Calculated properties

KAuO2 in Pmmm, electron carriers
functional: r2SCAN with spin–orbit coupling
Seebeck coefficient at 900 K (doping 1e+18 per cm³): -738 μV/K
Seebeck coefficient at 900 K (doping 1e+19 per cm³): -541 μV/K
Seebeck coefficient at 900 K (doping 1e+20 per cm³): -345 μV/K
Seebeck coefficient at 900 K (doping 1e+21 per cm³): -172 μV/K

Mg6ZnVO8 in P4/mmm, at 600 K
functional: r2SCAN+U
frequency below which heat is carried (50%): 77 cm-1
frequency below which heat is carried (90%): 313 cm-1

Ge3O4 in P4_2/mbc
functional: r2SCAN
rms displacement at 298 K (Ge, c): 0.080 Å
rms displacement at 298 K (Ge, perpendicular to c): 0.085 Å
rms displacement at 298 K (O, c): 0.073 Å
rms displacement at 298 K (O, perpendicular to c): 0.095 Å

InGa2Sb3 in Cc
functional: r2SCAN+rVV10 and r2SCAN
largest longitudinal e: 0.24 C/m²
largest longitudinal d: 3.2 pC/N
largest shear d: 5.5 pC/N
size of hydrostatic d: 0.0 pC/N
largest longitudinal g: 20.6 mV m/N
largest thickness coupling k2: 0.4 %